DFT results

TaTiNb4Si4 (P4/m), +1% biaxial strain in the (001) plane; rev-vdW-DF2; density of states N(E) averaged over approximately EF ± 0.2 eV 0.566 states/eV per atom
TiGeSi (P4/mmm, No. 123), in the WGeSi lattice; optB88-vdW; density of states N(E) averaged over approximately EF ± 0.2 eV 0.877 states/eV per atom
RuNi₂Al₃ (P4/mmm, No. 123); r²SCAN; density of states N(E) averaged over approximately EF ± 0.2 eV 0.333 states/eV per atom; Drude ħω_p (rms average over x, y and z) 5.279 eV; in-plane Drude plasma frequency 5.900 eV; ωp ∥ c 3.737 eV; orientationally averaged ρλ figure of merit 11.71 10⁻¹⁶ Ω m²; in-plane ρλ product 9.171 10⁻¹⁶ Ω m²
Ca3Al4Sn2 (P-62m); PBEsol+SOC (remark: doubtful); density of states N(E) averaged over approximately EF ± 0.2 eV 0.327 states/eV per atom
infinite-layer SrCuO₂, shear strain of +4.5% between the [110] and [001] directions; AM05; density of states N(E) averaged over approximately EF ± 0.2 eV 0.179 states/eV per atom; mean Fermi velocity ⟨vF⟩ 6.723 10⁵ m/s; elastic strain energy 4.330 meV per atom; shear stress τ 2.353 GPa
ZrTaN (P4/nmm, No. 129); LDA; density of states N(E) averaged over approximately EF ± 0.2 eV 0.456 states/eV per atom
RhCd (P213); AM05; density of states N(E) averaged over approximately EF ± 0.2 eV 1.004 states/eV per atom
MoAs2 (C2/m), at 10 GPa; PBEsol; density of states N(E) averaged over approximately EF ± 0.2 eV 0.308 states/eV per atom; modulus of rigidity (Hill average) 110.0 GPa; VRH Young's modulus 279.3 GPa; Voigt-Reuss-Hill Poisson ratio ν_VRH 0.270; polycrystalline P-wave velocity 6.341 km s⁻¹; polycrystalline shear wave velocity 3.561 km s⁻¹